BaCaAs$_2$ (P$\bar{6}$m2, hexagonal) by r2SCAN+rVV10 -> Ba root mean square displacement (1D RMSD) at 298 K 0.099 Å, Ca root mean square displacement (1D RMSD) at 298 K 0.099 Å, As root mean square displacement (1D RMSD) at 298 K 0.102 Å
KCuTe (P6$_3$/mmc, hexagonal) by r2SCAN+rVV10 -> K root mean square displacement (1D RMSD) at 298 K 0.136 Å, Cu root mean square displacement (1D RMSD) at 298 K 0.121 Å, Te root mean square displacement (1D RMSD) at 298 K 0.110 Å
Ca$_5$FeO$_6$ (C2/m, monoclinic) by r2SCAN+U -> Ca root mean square displacement (1D RMSD) at 298 K 0.070 Å, Fe root mean square displacement (1D RMSD) at 298 K 0.087 Å, O root mean square displacement (1D RMSD) at 298 K 0.079 Å
CdSiN$_2$ (I$\bar{4}$2d, tetragonal) by r2SCAN -> Cd root mean square displacement (1D RMSD) at 298 K 0.075 Å, Si root mean square displacement (1D RMSD) at 298 K 0.054 Å, N root mean square displacement (1D RMSD) at 298 K 0.065 Å
KSrAsO4·8H2O (I41md) by r2SCAN -> K root mean square displacement (1D RMSD) at 298 K 0.140 Å, Sr root mean square displacement (1D RMSD) at 298 K 0.117 Å, H root mean square displacement (1D RMSD) at 298 K 0.177 Å, As root mean square displacement (1D RMSD) at 298 K 0.096 Å, O root mean square displacement (1D RMSD) at 298 K 0.139 Å
CuFeF$_6$ (R$\bar{3}$, rhombohedral) by r2SCAN+U -> Cu root mean square displacement (1D RMSD) at 298 K 0.072 Å, Fe root mean square displacement (1D RMSD) at 298 K 0.074 Å, F root mean square displacement (1D RMSD) at 298 K 0.104 Å
BaLaCuS$_3$ (Pnma, orthorhombic) by r2SCAN -> Ba root mean square displacement (1D RMSD) at 298 K 0.093 Å, La root mean square displacement (1D RMSD) at 298 K 0.087 Å, Cu root mean square displacement (1D RMSD) at 298 K 0.118 Å, S root mean square displacement (1D RMSD) at 298 K 0.092 Å
Sr$_2$CaO$_3$ (Fddd, orthorhombic) by r2SCAN -> Sr root mean square displacement (1D RMSD) at 298 K 0.074 Å, Ca root mean square displacement (1D RMSD) at 298 K 0.079 Å, O root mean square displacement (1D RMSD) at 298 K 0.085 Å
ZnSnTeO6 (P321) by r2SCAN -> Zn root mean square displacement (1D RMSD) at 298 K 0.083 Å, Sn root mean square displacement (1D RMSD) at 298 K 0.061 Å, Te root mean square displacement (1D RMSD) at 298 K 0.057 Å, O root mean square displacement (1D RMSD) at 298 K 0.076 Å
scheelite-type silver pertechnetate by r2SCAN -> Ag root mean square displacement (1D RMSD) at 298 K 0.134 Å, Tc root mean square displacement (1D RMSD) at 298 K 0.112 Å, O root mean square displacement (1D RMSD) at 298 K 0.138 Å
CrGeVO6 (P42nm) by r2SCAN+U -> Cr root mean square displacement (1D RMSD) at 298 K 0.054 Å, Ge root mean square displacement (1D RMSD) at 298 K 0.059 Å, V root mean square displacement (1D RMSD) at 298 K 0.062 Å, O root mean square displacement (1D RMSD) at 298 K 0.066 Å
Mg$_3$Hf$_2$ZrN$_6$ (C2/m, monoclinic) by r2SCAN -> Mg root mean square displacement (1D RMSD) at 298 K 0.073 Å, Hf root mean square displacement (1D RMSD) at 298 K 0.054 Å, Zr root mean square displacement (1D RMSD) at 298 K 0.056 Å, N root mean square displacement (1D RMSD) at 298 K 0.061 Å
La6TaO12 (R-3) by r2SCAN -> La root mean square displacement (1D RMSD) at 298 K 0.079 Å, Ta root mean square displacement (1D RMSD) at 298 K 0.066 Å, O root mean square displacement (1D RMSD) at 298 K 0.093 Å
TiAuIn (F-43m) by r2SCAN -> Ti root mean square displacement (1D RMSD) at 298 K 0.076 Å, Au root mean square displacement (1D RMSD) at 298 K 0.076 Å, In root mean square displacement (1D RMSD) at 298 K 0.081 Å
YPtIn (P$\bar{6}$2m, hexagonal) by r2SCAN -> Y root mean square displacement (1D RMSD) at 298 K 0.087 Å, Pt root mean square displacement (1D RMSD) at 298 K 0.086 Å, In root mean square displacement (1D RMSD) at 298 K 0.086 Å
Ag$_2$P$_2$O$_7$ (C2/c, monoclinic) by r2SCAN -> Ag root mean square displacement (1D RMSD) at 298 K 0.104 Å, P root mean square displacement (1D RMSD) at 298 K 0.088 Å, O root mean square displacement (1D RMSD) at 298 K 0.117 Å